Simulation summary

Sm6Fe2Ga(100) surface (space group Immm, orthorhombic)
functional: r2SCAN meta-GGA
vacuum work function: 2.79 eV

Zr2Re3Zn(0001) surface (space group R-3m, rhombohedral)
functional: r2SCAN meta-GGA
vacuum work function: 3.59 eV

Mn2C(210) surface (space group Pnnm, orthorhombic)
functional: DFT (PBEsol)
vacuum work function: 4.98 eV

In2Sb2S (space group R-3m), (11-23) surface
functional: r2SCAN+rVV10
vacuum work function: 4.96 eV

iron monosilicide (FeSi) (space group P21/c, monoclinic), (001) face
functional: r2SCAN meta-GGA
vacuum work function: 4.52 eV

LaScCo2C2(001) surface (space group P-4m2, tetragonal), ISPIN = 1
functional: DFT (PBEsol)
vacuum work function: 1.97 eV

Mn4CuAl4Ge (space group P4/m), (120) surface
functional: r2SCAN meta-GGA
vacuum work function: 4.44 eV

Y2Rh2IrAuHg2(111) surface (space group Pmmm, orthorhombic)
functional: r2SCAN+rVV10
vacuum work function: 3.99 eV

Fe13Si2(1-10) surface (space group P-1, triclinic)
functional: r2SCAN meta-GGA
vacuum work function: 4.10 eV

Fe3CoAl4 (space group Cmmm), (021) surface
functional: r2SCAN meta-GGA
vacuum work function: 4.57 eV

TiW4SiB2 (space group I4/mcm), (310) surface
functional: r2SCAN meta-GGA
vacuum work function: 4.41 eV

Th2MnAl3(11-22) surface (space group P63/mmc, hexagonal)
functional: r2SCAN meta-GGA
vacuum work function: 3.58 eV

Ta3B(11-20) surface (space group R-3c, rhombohedral)
functional: r2SCAN meta-GGA
vacuum work function: 4.39 eV

cobalt monosilicide (CoSi) (space group P21/c, monoclinic), (10-3) face, ISPIN = 1
functional: r2SCAN meta-GGA
vacuum work function: 4.96 eV
measured: CoSi (P213): work function 4.87 eV (polycrystal)

Y2ScBi2Te(10-10) surface (space group P63/mmc, hexagonal)
functional: r2SCAN meta-GGA
vacuum work function: 3.59 eV

Li2Fe3Si3(001) surface (space group P4/nmm, tetragonal)
functional: r2SCAN meta-GGA
vacuum work function: 3.56 eV

B20 iron germanide(100) surface (space group P213, cubic)
functional: r2SCAN meta-GGA
vacuum work function: 4.58 eV

CrRu3(10-10) surface (space group P63/mmc, hexagonal)
functional: r2SCAN meta-GGA
vacuum work function: 4.56 eV

Y3TiPd12(111) surface (space group Im-3m, cubic)
functional: r2SCAN meta-GGA
vacuum work function: 4.20 eV

SrPtH3(110) surface (space group Pm-3m, cubic)
functional: r2SCAN meta-GGA
vacuum work function: 3.10 eV

Hf2ZrNi9(0001) surface (space group P63/mmc, hexagonal), ISPIN = 1
functional: r2SCAN meta-GGA
vacuum work function: 4.89 eV

MnPdZn(110) surface (space group P4/mmm, tetragonal)
functional: r2SCAN meta-GGA
vacuum work function: 4.39 eV

CrAs (space group P63/mmc), (10-10) surface
functional: r2SCAN meta-GGA
vacuum work function: 5.29 eV

Ti3BO(031) surface (space group Pnma, orthorhombic)
functional: r2SCAN meta-GGA
vacuum work function: 3.89 eV